First-principles data

| Formula | Space group | Functional | Remark | ΔEf [eV per atom] |
|---|---|---|---|---|
| Cd4Hg2SeTe5 | Cm | DFT (r2SCAN) | - | -0.45 |
| Cd5Zn2Se3Te4 | Imm2 | DFT-PBEsol | - | -0.30 |
| VMoCl6 | R-3 | hybrid DFT (HSE06) | - | -1.29 |
| SrMgGa4 | P6/mmm | PET-OMAD-S (machine-learned potential) | - | -0.35 |
| Hf2PdNiSi4 | Pm | LAK | doubtful: it includes the strain energy of another functional's geometry | -0.26 |
| BaMg2LaCo | P4/mmm | SevenNet-l3i5 (machine-learned potential) | - | 0.04 |
| PdGe3 | Pmmn | DFT-PBEsol | - | -0.10 |
| H4SnNCl3 | R3 | hybrid DFT (HSE06) | - | -0.78 |
| Ta2OsIr2NiZn2 | P-4m2 | MS0 | - | -0.35 |
| CaCdV2O7 | C2 | hybrid DFT (HSE06) | - | -2.46 |
| Hf3Pt4Ge4 | Immm | DFT-PBEsol | - | -0.76 |
| Ru2RhAl4 | R-3m | DFT (r2SCAN) | - | -0.68 |
| TaW4MoP6 | P3m1 | DFT-PBEsol | - | 0.03 |
| LiNbF6 | R-3 | SevenNet-l3i5 (machine-learned potential) | doubtful | -3.13 |
| Ca2Pt2Zn | Immm | DFT (r2SCAN) | - | -0.95 |
| Sn3SeTe2 | I4/mmm | SevenNet-0 (machine-learned potential) | - | -0.35 |